Calculated properties

With PBEsol, we obtain for HgCdZn2Te4 in P-4m2 a second-order elastic constant C13 of 38.20 GPa, a second-order elastic constant C33 of 60.79 GPa, a second-order elastic constant C44 of 24.76 GPa, a Poisson's ratio from the Hill-averaged bulk and shear moduli of 0.325, a polycrystalline P-wave velocity of 3.306 km s⁻¹ and a v_t (polycrystal) of 1.684 km s⁻¹.
With HSE06, we obtain for Ti2CuB2 in Cmmm a mean atomic volume of 10.7 Å³ per atom.
Calculations on CsAlSi in P-6m2 with WC yield an isotropic shear modulus μ (Hill approximation) of 21.22 GPa, a Hill Young's modulus E_H of 52.24 GPa, a second-order elastic constant C11 of 91.82 GPa, a second-order elastic constant C12 of 31.09 GPa, a second-order elastic constant C13 of 4.64 GPa and a second-order elastic constant C33 of 49.90 GPa.
With MACE-MPA-0+D3(BJ) (machine-learned potential), we obtain for triclinic Sc2Si4O11 in P-1 a bulk modulus of 76 GPa.